According to r2SCAN meta-GGA, a Zn_In center (6-fold site) in tetragonal In3S4 in I41/amd, tetragonal (1 in every 12 substituted) has a mean distance from the doped site to its 6 nearest neighbours of 2.561 Å and a change in volume per atom of -2.310 %.
According to r2SCAN+D3(BJ), a La_Ta center (site 2 of 2) in 1T'-TaTe2 in C2/m, monoclinic (5.56% La-doped) has a mean distance from the doped site to its 6 nearest neighbours of 3.031 Å.
At the r2SCAN meta-GGA level, an Au_Mg center in cubic Mg6SiO8 in Fm-3m, cubic (1 in every 12 substituted) shows a mean distance from the doped site to its 6 nearest neighbours of 2.249 Å and a change in volume per atom of 4.663 %.
At the r2SCAN meta-GGA level, a Rh_Ni center in ilmenite-type NiTiO3 (1 in every 8 substituted) (remark: not the ground state; doubtful) shows a mean distance from the doped site to its 6 nearest neighbours of 2.081 Å.
According to r2SCAN meta-GGA, Ti substituting for Ta in K2TaRuO6 in Fm-3m (1 in 4) (remark: not the ground state) has a mean distance from the doped site to its 6 nearest neighbours of 1.990 Å.
At the HSE06 hybrid DFT level, a Pb_Si center in MgSiO3 post-perovskite in Cmcm, orthorhombic (25% Pb-doped) shows a mean distance from the doped site to its 6 nearest neighbours of 2.214 Å and a change in volume per atom of 22.63 %.
According to r2SCAN meta-GGA, an Ir_Os center in rhombohedral Li4OsH6 in R-3c, rhombohedral (1 in every 4 substituted) has a mean distance from the doped site to its 6 nearest neighbours of 1.690 Å.
At the r2SCAN meta-GGA level, a Sb_In center in cubic InTe in Fm-3m, cubic (3.7% Sb-doped) (remark: doubtful: the k-mesh, or the interpolation on it, may be too coarse) shows a mean distance from the doped site to its 6 nearest neighbours of 3.102 Å and a change in volume per atom of 0.827 %.
At the r2SCAN meta-GGA level, a Ti_In center in monoclinic InSbF6 in C2/m, monoclinic (1 in every 4 substituted) shows a mean distance from the doped site to its 6 nearest neighbours of 1.976 Å.
At the r2SCAN meta-GGA level, Ga substituting for Mn in CaMnF6 in Fm-3m (1 in 4) (remark: doubtful: two programs disagree under PBEsol) shows a mean distance from the doped site to its 6 nearest neighbours of 1.882 Å.
According to r2SCAN meta-GGA, a Si_Bi center (site 2 of 2) in rhombohedral LiIrBi2O6 in R3, rhombohedral (1 in every 6 substituted) has a mean distance from the doped site to its 6 nearest neighbours of 1.860 Å and a change in volume per atom of -3.479 %.
At the r2SCAN+D3(BJ) level, a Ca_Sn center (site 2 of 2) in rhombohedral SnS2 in R-3m, rhombohedral (1 in every 12 substituted) (remark: doubtful: the cell, or its vacuum, may be too small for this result) shows a mean distance from the doped site to its 6 nearest neighbours of 2.761 Å.
At the r2SCAN meta-GGA level, a Re_Mg center in orthorhombic MgAl2O4 in Cmcm, orthorhombic (1 in every 6 substituted) (remark: doubtful: the cells may differ in a second way, such as a distortion that only some of them made, so their differences needn't come from the stated change) shows a mean distance from the doped site to its 6 nearest neighbours of 2.176 Å.
At the r2SCAN+rVV10 level, a Ti_Te center (6-fold site) in rhombohedral Te4O9 in R-3, rhombohedral (1 in every 8 substituted) (remark: doubtful: two programs disagree under rev-vdW-DF2) shows a mean distance from the doped site to its 6 nearest neighbours of 1.947 Å.
At the HSE06 hybrid DFT level, a Zn_In center (next to 1 Cl and 5 I) in orthorhombic In4ClI3 in Cmmm, orthorhombic (1 in every 16 substituted) (remark: doubtful: a label or description may not fit the structure that was computed) shows a mean distance from the doped site to its 6 nearest neighbours of 3.366 Å.
According to r2SCAN meta-GGA, a Re_Ru center in trigonal Ba3Ru2ZnO9 in P-3m1, trigonal (1 in every 4 substituted) (remark: doubtful: two programs disagree under PBEsol) has a mean distance from the doped site to its 6 nearest neighbours of 1.920 Å.
At the r2SCAN+rVV10 level, a Sn_Al center in rhombohedral InAlTe3 in R3m, rhombohedral (1 in every 7 substituted) (remark: doubtful: the cells may differ in a second way, such as a distortion that only some of them made, so their differences needn't come from the stated change) shows a mean distance from the doped site to its 6 nearest neighbours of 3.060 Å.
At the HSE06 hybrid DFT level, a Cu_Sn center in rhombohedral SnZrCl6 in R-3, rhombohedral (1 in every 4 substituted) (remark: doubtful: a label or description may not fit the structure that was computed) shows a mean distance from the doped site to its 6 nearest neighbours of 2.678 Å.
At the r2SCAN meta-GGA level, Cl substituting for B (site 1 of 5) in MgB7 in C2/m (1 in 56) (remark: doubtful: the result may have an error that comes from the set-up or the analysis) shows a mean distance from the doped site to its 6 nearest neighbours of 2.255 Å.
According to DFT (PBEsol), a Bi_Te center (site 4 of 4) in monoclinic Ge7S2SeTe4 in Cm, monoclinic (1 in every 12 substituted) has a mean distance from the doped site to its 6 nearest neighbours of 2.934 Å.
According to DFT (PBEsol), a Zn_Tl center (site 1 of 2) in rhombohedral RbScTl2Cl6 in R3, rhombohedral (12.5% Zn-doped) has a mean distance from the doped site to its 6 nearest neighbours of 2.651 Å and a change in volume per atom of -3.208 %.
According to r2SCAN meta-GGA, a B_Ga center in α-AgGaO2 in R-3m, rhombohedral (1 in every 7 substituted) (remark: doubtful: the result may have an error that comes from the set-up or the analysis) has a mean distance from the doped site to its 6 nearest neighbours of 1.980 Å.
At the HSE06 hybrid DFT level, an Au_Sc center (site 2 of 3) in B-type Sc2O3 (1 in every 12 substituted) (remark: doubtful: the result may have an error that comes from the set-up or the analysis) shows a mean distance from the doped site to its 6 nearest neighbours of 2.267 Å.
According to HSE06 hybrid DFT, Pt substituting for Hf in tetragonal SrHfO3 in I4/mcm (25% Pt) (remark: doubtful) has a mean distance from the doped site to its 6 nearest neighbours of 2.006 Å and a change in volume per atom of -3.026 %.